clean W(110) vs. amorphous Ta2O5 with 4.7 OH/nm², initial uptake of tetrakis(dimethylamido)hafnium after the inhibitor 3-hexyne (100 Pa; a full layer wherever it stays), p_precursor = 10 Pa
functional: transition-state theory on rev-vdW-DF2//r²SCAN+rVV10 (no better than guessing on published processes)
remark: this method missed its lab check on sticking probabilities; first steps on ideal surfaces, not a film's selectivity; one patch of a glass that a learned potential made; the slab has a lower form; this approach missed its lab check on selectivity; uptake on Ta2O5 may be too high; uptake on W(110) is rough
log10 of the uptake rate on W(110) over that on Ta2O5 (150 °C): -23.7
log10 of the uptake rate on W(110) over that on Ta2O5 (250 °C): -21.2
log10 of the uptake rate on W(110) over that on Ta2O5 (350 °C): -19.5